DFT results

* c-Si, niobium interstitial, charge +2, spin 3/2, about Td symmetry, nucleus: Nb with 10 Si at 2.49 to 2.79 Å, part of the defect and with the most spin: hybrid DFT (HSE06) (remark: transition-metal guests' couplings missed their lab check; sensitive to the k-mesh; the orbital term is left out, and may be large) axial ⁹³Nb hyperfine coupling b (A∥ = a + 2b) 0.00 MHz